| Crystal | Space group | Case | Theory | Result |
|---|---|---|---|---|
| V5Cr4Ni | P4/mmm | (101) surface, 8.5 Å film | HISS | computed E_gap 0.00 eV |
| hexagonal graphite (carbon) | - | Cl at a substitutional site (site 1 of 2), 1 in every 48 substituted | vdW-DF3-opt2 | computed energy of the lowest unoccupied state relative to the highest occupied state 0.000 eV |